First-principles data

- wurtzite Al0.86B0.14N(0001) capacitor with short-circuited Ta(111) electrodes, N = 8 cation planes, ordered supercell with zigzag chains of the less abundant cation, bcc Ta adapted to the film's in-plane lattice, single domain: r²SCAN+rVV10 (remark: not checked against measurements) lower principal strain of the electrode to fit the film (positive if tensile) -0.7 %, higher principal strain of the electrode to fit the film (positive if tensile) -0.4 %
- TiB2(0001)/w-Ga0.67Sc0.33N(0001)/TiB2(0001) junction in short circuit with Ti termination of both electrodes, 8 cation planes thick, ordered alloy with zigzag chains of the rarer cation, AlB2-type TiB2 strained to fit the film, single domain: r²SCAN+rVV10 (remark: not checked against measurements) lower principal strain of the electrode to fit the film (positive if tensile) -5.3 %, higher principal strain of the electrode to fit the film (positive if tensile) -5.3 %
- tetragonal P4mm PbZr0.5Ti0.5O3(001) slab between two Rh-terminated RhAl(001) contacts held at the same potential, 17 cation planes thick, ending in PbO, ordered alloy, CsCl-type RhAl strained to fit the film, abrupt single-domain model: r²SCAN+rVV10 (remark: not checked against measurements) lower principal strain of the electrode to fit the film (positive if tensile) -5.2 %, higher principal strain of the electrode to fit the film (positive if tensile) -5.2 %
- wurtzite Al0.67Sc0.33N(0001) capacitor with short-circuited Mo(110) electrodes, 8 cation planes thick, ordered alloy with zigzag chains of the rarer cation, at +2% biaxial strain, bcc Mo strained to fit the film, abrupt single-domain model: r²SCAN+rVV10 (remark: not checked against measurements) lower principal strain of the electrode to fit the film (positive if tensile) -2.4 %, higher principal strain of the electrode to fit the film (positive if tensile) 5.7 %
- capacitor at V = 0 (film: wurtzite Ga0.67Sc0.33N (0001), both electrodes: TaC (111) with C termination), film thickness 8 cation planes, less abundant cation ordered in zigzag chains, rock-salt-structured TaC strained in-plane to match the film, atomically sharp interfaces, single-domain state: r²SCAN+rVV10 (remark: not checked against measurements) lower principal strain of the electrode to fit the film (positive if tensile) 4.9 %, higher principal strain of the electrode to fit the film (positive if tensile) 5.0 %